Q: What does r²SCAN+rVV10 give for one Pd atom on free-standing monolayer 1H-WSe2 with one Se vacancy in the upper face (where it lands from below)?
A: The Bader charge of Pd is 0.06 e, the Hirshfeld atomic spin moment, Pd is 0.00 μ_B, the net spin magnetization is 0 μ_B, the distance of closest approach between Pd and Se atoms is 2.42 angstrom and the distance of closest approach between Pd and W atoms is 2.91 angstrom.

Task: estimate the r²SCAN result for substitutional palladium on an titanium site in a-TiN (average over sites) (remark: a learned potential made the glass).
Answer: Bader charge of Pd -0.01 e, Bader region volume of the Pd atom 17.6 Å3, atomic magnetic moment of Pd 0.0 μ_B and nearest-neighbour distance from Pd 2.08 angstrom

Q: What does r²SCAN+rVV10 give for one Pd atom on free-standing monolayer 1T-PtSe2 with one Se vacancy in the upper face (where it lands from below)?
A: The Bader charge of Pd is 0.16 e, the Hirshfeld atomic spin moment, Pd is 0.00 μ_B, the net spin magnetization is 0 μ_B, the distance of closest approach between Pd and Se atoms is 2.33 angstrom and the distance of closest approach between Pd and Pt atoms is 2.66 angstrom.

Q: What does r²SCAN give for substitutional Pd on the Ti site in titanium nitride (Fm-3m, no. 225)?
A: The Bader charge on Pd is 0.28 e, the Pd magnetic moment is 0.0 μ_B, the relaxation volume is 5.1 Å3 and the shortest palladium-nitrogen distance is 2.00 angstrom.

Task: estimate the r²SCAN result for Pd diffusion by exchange with a vacancy in nickel monosilicide (Pnma, no. 62) (substitutional on the Si site, paired with a Si vacancy, b < a < c setting).
Answer: Bader charge of Pd in the lowest-energy configuration -0.37 e, local magnetic moment on Pd in the most stable configuration 0.0 μ_B, relaxation volume in the lowest-energy state -5.6 Å3, shortest Pd-Si distance in the lowest-energy state 2.44 angstrom and shortest Pd-Ni distance in the lowest-energy state 2.52 angstrom

Task: estimate the r²SCAN result for Rh-site Pd at the (111) ISF in rhodium metal (Fm-3m, no. 225).
Answer: Bader charge of Pd at the site nearest the fault plane -0.09 e, nearest-neighbour distance of Pd at the site closest to the fault plane 2.706 angstrom, net atomic charge of Pd from Bader analysis, far from the fault -0.09 e, shortest bond length of Pd in the bulk-like region away from the fault 2.708 angstrom and relaxation volume far from the fault 1.1 Å3

Task: estimate the r²SCAN+rVV10 result for single Pd atom on unsupported 1H-phase MoSe2 monolayer with a Mo vacancy and three of the Se atoms bonded to it also missing, cut from the upper face (adsorption from the upper side, relaxed).
Answer: Bader charge of Pd -0.11 e, Hirshfeld atomic spin moment, Pd 0.00 μ_B, net spin magnetization 0 μ_B, distance of closest approach between Pd and Se atoms 2.41 angstrom and distance of closest approach between Pd and Mo atoms 3.02 angstrom

Q: What does r²SCAN+rVV10 give for one Pd atom on free-standing monolayer h-BN with a Stone-Wales defect (where it lands from below) (remark: the atom heals the defect)?
A: The Bader charge of Pd is -0.36 e, the Hirshfeld atomic spin moment, Pd is 0.00 μ_B, the net spin magnetization is 0 μ_B and the distance of closest approach between Pd and B atoms is 2.01 angstrom.

Q: What does r²SCAN+rVV10 give for single Pd atom on free-standing monolayer 1H-MoTe2 with one Te of the top layer substituted by O (adsorption from the upper side, relaxed)?
A: The Bader charge of Pd is -0.05 e, the Hirshfeld atomic spin moment, Pd is 0.00 μ_B, the net spin magnetization is 0 μ_B, the distance of closest approach between Pd and Te atoms is 2.55 angstrom and the distance of closest approach between Pd and Mo atoms is 2.74 angstrom.

Task: estimate the r²SCAN result for Pd_Ta at the (112) CTB in tantalum (Im-3m, no. 229) (after a lateral shift from the ideal structure).
Answer: Bader charge of Pd at the site nearest the fault plane -1.30 e, nearest-neighbour distance of Pd at the site closest to the fault plane 2.827 angstrom, net atomic charge of Pd from Bader analysis, far from the fault -1.34 e, shortest bond length of Pd in the bulk-like region away from the fault 2.862 angstrom and relaxation volume far from the fault -3.9 Å3

Task: estimate the r²SCAN+rVV10 result for one Pd atom on free-standing graphene with a six-atom hole (one ring) whose 6 rim atoms are replaced by N (where it lands).
Answer: Bader charge of Pd 0.62 e and distance of closest approach between Pd and N atoms 2.16 angstrom

Task: estimate the r²SCAN result for Pd_Ru at the (111) CTB in ruthenium (Fm-3m, no. 225).
Answer: Bader charge of Pd at the site nearest the fault plane -0.28 e, nearest-neighbour distance of Pd at the site closest to the fault plane 2.685 angstrom, net atomic charge of Pd from Bader analysis, far from the fault -0.28 e, shortest bond length of Pd in the bulk-like region away from the fault 2.713 angstrom and relaxation volume far from the fault 1.3 Å3

Task: estimate the r²SCAN+rVV10 result for single Pd atom on unsupported 1H-phase MoS2 monolayer with a Mo vacancy and three of the S atoms bonded to it also missing, cut from the upper face (adsorption site on approach from below).
Answer: Bader charge of Pd 0.13 e, Hirshfeld atomic spin moment, Pd 0.00 μ_B, net spin magnetization 0 μ_B, distance of closest approach between Pd and S atoms 2.30 angstrom and distance of closest approach between Pd and Mo atoms 2.71 angstrom

Task: estimate the r²SCAN result for interstitial Pd in amorphous Ta4N5 (largest interstitial voids as initial sites, relaxed, arithmetic mean over sites) (remark: a learned potential made the glass).
Answer: atoms-in-molecules (AIM) charge on Pd in its relaxed site -0.27 e, Bader atomic volume of Pd in the relaxed resting position 17.7 Å3, atomic magnetic moment of Pd at a local energy minimum 0.0 μ_B and nearest-neighbor distance of Pd in the relaxed structure 2.20 angstrom

Q: What does r²SCAN+rVV10 give for Pd single atom + V_Se(top) in free-standing InSe monolayer (adsorption site on approach from below)?
A: The Bader charge of Pd is -0.20 e, the Hirshfeld atomic spin moment, Pd is 0.00 μ_B, the net spin magnetization is 0 μ_B, the distance of closest approach between Pd and Se atoms is 2.52 angstrom and the distance of closest approach between Pd and In atoms is 2.61 angstrom.

Task: estimate the r²SCAN+rVV10 result for one Pd atom on free-standing monolayer 1T-ZrS2 with one S vacancy in the upper face (where it lands from below).
Answer: Bader charge of Pd -0.15 e, Hirshfeld atomic spin moment, Pd 0.00 μ_B, net spin magnetization 0 μ_B, distance of closest approach between Pd and S atoms 2.32 angstrom and distance of closest approach between Pd and Zr atoms 2.81 angstrom

Task: estimate the rev-vdW-DF2 result for single Pd atom on freestanding monolayer 1H-TaS2 with a V_Ta defect (as adsorbed).
Answer: Bader charge of Pd 0.26 e, Hirshfeld atomic spin moment, Pd 0.00 μ_B, net spin magnetization 0 μ_B, distance of closest approach between Pd and S atoms 2.29 angstrom and distance of closest approach between Pd and Ta atoms 3.05 angstrom

Task: estimate the r²SCAN result for Pd on Cu's site at the top of the slip by 1/6[11-2] on (111) in Cu (Fm-3m).
Answer: Bader charge of Pd at the site nearest the fault plane -0.41 e, nearest-neighbour distance of Pd at the site closest to the fault plane 2.524 angstrom, net atomic charge of Pd from Bader analysis, far from the fault -0.41 e, shortest bond length of Pd in the bulk-like region away from the fault 2.567 angstrom and relaxation volume far from the fault 4.1 Å3

Task: estimate the r²SCAN result for Pd_Sc at the (111) SISF in scandium trialuminide (Pm-3m, no. 221) (fault vector 1/3[-1-12]).
Answer: Bader charge of Pd at the site nearest the fault plane -2.35 e, nearest-neighbour distance of Pd at the site closest to the fault plane 2.455 angstrom, net atomic charge of Pd from Bader analysis, far from the fault -2.20 e, shortest bond length of Pd in the bulk-like region away from the fault 2.509 angstrom and relaxation volume far from the fault -2.0 Å3